DFT results

[DFT-LDA] (100)-oriented AlCu surface (space group C2/m, #12), 8.6 Å thin film: near-Fermi-level density of states (DOS, window half-width ≈ 0.2 eV) = 0.301 states/eV per atom
[r²SCAN] Zr3Si3N8 (space group R3, #146), neutral N vacancy (next to 2 Si), supercell size: 28 atoms: calculated largest spacing between adjacent energy levels near the Fermi level = 0.641 eV, calculated energy separation between the highest filled and lowest empty states = 0.641 eV